crystal; system; method; remark; result
H dissociation step SiHOC(CH3)(CHC(CH3)(O))(ad) → SiOC(CH3)(CHC(CH3)(O))(ad) + H(ad) on the Si-terminated RhSi(011) slab (MnP-type bulk cell with b < a < c); -; optB88-vdW//rev-vdW-DF2; not checked against measurements; reaction energy (each species adsorbed separately) 0.55 eV
dissociation of adsorbed Ta(CO)2 into adsorbed Ta(CO) and CO on the Al-terminated Al3Ta(110) surface; -; optB88-vdW//rev-vdW-DF2; this method puts whole depositions too far uphill; reaction energy (each species adsorbed separately) 0.98 eV
CHCHCCH* + O* -> CHCHCC* + OH* on Ru (10-15); -; optB88-vdW//rev-vdW-DF2; not checked against measurements; reaction energy (each species adsorbed separately) 0.11 eV
the reaction W(CH3)* + H* → W* + CH4* on W(110); -; optB88-vdW//rev-vdW-DF2; this method puts whole depositions too far uphill; reaction energy (each species adsorbed separately) 0.44 eV
amorphous HfO2 film surface with an areal OH density of 6.7/nm²; reaction OH* + PhPO3H2 → C6H6O3P* + H2O (PhPO3H2 = phenylphosphonic acid), 1.19 nm² supercell; rev-vdW-DF2//r2SCAN+rVV10; "not checked against measurements; one patch of a glass that a learned potential made"; "reaction energy (from the separated reactants to the adsorbed products) -1.90 eV; reaction energy (from the separated reactants to the separated products, with the surface annealed) -0.91 eV"
reaction cyclo[CH(Si)CHCHCHCH]* → (Cp)* + Si* on Si-terminated TiSi(210) (axes b < c < a); -; r2SCAN+rVV10//rev-vdW-DF2; not checked against measurements; reaction energy (each species adsorbed separately) -0.63 eV
bare TiN(100); "reaction Ru(C6H6)(chd) → Ru(chd)* + C6H6* (Ru(C6H6)(chd) = (benzene)(1,3-cyclohexadiene)ruthenium) at a full inhibitor layer of aniline (bound by aniline → C6H6N* + ½ H2; 4.5 per nm²), less one molecule per cell,, 1.78 nm² cell"; r2SCAN+rVV10; not checked against measurements; reaction energy (from the separated reactants to the adsorbed products) 0.26 eV
the reaction Mo(PhEt)* → Mo(cyclo[C(CHCH3)CHCHCHCHCH])* + H* on Mo(111); PhEt: ethylbenzene; RPBE//rev-vdW-DF2; this method puts whole depositions too far uphill; reaction energy (each species adsorbed separately) -0.04 eV
Si2H6(a) → SiH3SiH2(a) + H(a) on the Si-terminated (111) face of TiSi2, Strukturbericht C54; -; optB88-vdW//rev-vdW-DF2; not checked against measurements; reaction energy (each species adsorbed separately) -0.34 eV
Al0.25Ga0.75N (0001) face covered with adsorbed hydrogen; "reaction Mg(C5H5)2(g) + H* → MgC5H5* + C5H6(g) (exchange with a surface group; the molecule's C atom bonds to the surface group's H atom, and the rest of the molecule stays on the surface) at a surface Ga atom, H adatoms at 0.75 per surface atom, 1.04 nm² cell"; HSE06-D3(BJ)//r2SCAN+rVV10; "not checked against measurements; one random arrangement of the alloy; other bonds change too"; "reaction energy (from the separated reactants to the separated products) 0.28 eV; reaction energy (from the separated reactants to the adsorbed products, before desorption) -0.57 eV; desorption energy of the gaseous product 0.85 eV"
otherwise clean 2×1 surface of fully strained Si0.5Ge0.5(001) on Si, in-plane strain −2.0%; "reaction SiH2* → SiH* + H* (decomposition of an adsorbed fragment; the group's H moves to a surface Si atom that is two bonds from its site) bridging the two atoms of one dimer (Si and Si), 2.36 nm² surface cell"; HSE06-D3(BJ)//r2SCAN+rVV10; "not checked against measurements; one random arrangement of the alloy"; reaction energy 0.23 eV
reaction Ir(Me-amd)(CO)2* + O* → Ir(CO)2* + CH3NC(CH3)(O)NCH3* on Ir(111); Me-amd: N,N'-dimethylacetamidinate; r2SCAN+rVV10//rev-vdW-DF2; this method puts whole depositions too far uphill; reaction energy (each species adsorbed separately) 0.82 eV
the reaction Al(CH3)* → Al* + CH3* on Ni(111); -; optB88-vdW//rev-vdW-DF2; this method puts whole depositions too far uphill; reaction energy (each species adsorbed separately) 0.68 eV
the reaction Ti(CH3)I3* + H* → TiI3* + CH4* on Al-terminated γ-TiAl(110); -; optB88-vdW//rev-vdW-DF2; this method puts whole depositions too far uphill; reaction energy (each species adsorbed separately) 0.05 eV
hydroxylated m-ZrO2(-111) with 4.5 bridging OH/nm²; "reaction [C4H9S]* + Ru(EtCp)2 → EtCp* + [C4H9S]Ru(EtCp)* (Ru(EtCp)2 = bis(ethylcyclopentadienyl)ruthenium) at a full inhibitor layer of butanethiol (bound by BuSH + OH* → C4H9S* + H2O; 3.0 per nm²), less one molecule per cell,, 1.33 nm² supercell"; ωB97M-V//r2SCAN+rVV10; not checked against measurements; reaction energy (from the separated reactants to the adsorbed products) 0.93 eV
decomposition of chemisorbed or physisorbed SiI2CH2CHCH2 to surface-bound SiICH2CHCH2 and I on Ni/Si-terminated NiSi(111); -; RPBE//rev-vdW-DF2; "not checked against measurements; the surface itself rearranges"; reaction energy (each species adsorbed separately) -0.63 eV
breakdown of Co(CO)2(NO) already adsorbed on cobalt (0001) into Co(CO)(NO)* and CO*; -; rev-vdW-DF2; "this method puts whole depositions too far uphill; a ligand is bound by another atom than usual"; reaction energy (each species adsorbed separately) -0.32 eV
the reaction MoO(NH2)Cl3* → MoO(HCl)(NH)Cl2* on Mo/N-terminated β-Mo2N(001); -; r2SCAN+rVV10//rev-vdW-DF2; this method puts whole depositions too far uphill; reaction energy (each species adsorbed separately) 1.49 eV
reaction CNH2* → NH2* + C* on Si-terminated hexagonal MoSi2(10-11); -; optB88-vdW//rev-vdW-DF2; not checked against measurements; reaction energy (each species adsorbed separately) -1.00 eV
a-Si:H with 10 at.% H (H12Si108 model); reaction Si-H + HF → Si-F + H2 of one molecule with one Si-H bond, mean value for 3 representative bonds; r2SCAN on r2SCAN+rVV10 geometries; "the same calculation in r2SCAN+rVV10 missed its lab check on reaction energies; a learned potential made the glass; some cells of the glass have a lower form"; reaction energy (from the free gas and the empty glass, with the by-product removed to the gas, negative if favourable) -0.96 eV
reaction Ni(acac)* → Ni(CH3C(O)CC(CH3)O)* + H* on Al/Ni-terminated NiAl(110); acac: acetylacetonate; RPBE//rev-vdW-DF2; this method puts whole depositions too far uphill; reaction energy (each species adsorbed separately) 0.58 eV
x = 1.5 composition of a-SiOₓ modeled by Si44O66; reaction Si-O + H2O → Si-OH + H-O of one molecule with one Si-O bond, minimum encountered when sampling such bonds; r2SCAN on r2SCAN+rVV10 geometries; "the same calculation in r2SCAN+rVV10 missed its lab check on reaction energies; the glass is a bond-switching model"; reaction energy (from the free gas and the empty glass, negative if favourable) -0.25 eV
loss of one F atom from adsorbed SiF2 to the surface, forming SiF* and F*, on Si-terminated TaSi2(10-12); -; rev-vdW-DF2; not checked against measurements; reaction energy (each species adsorbed separately) -0.14 eV
clean CoSi2(111) surface with Si-Co-Si trilayer termination; reaction SiMe3(NMe2) → SiMe3* + NMe2* (SiMe3(NMe2) = (dimethylamino)trimethylsilane), 1.10 nm² supercell; r2SCAN+rVV10; not checked against measurements; reaction energy (from the separated reactants to the adsorbed products) -0.79 eV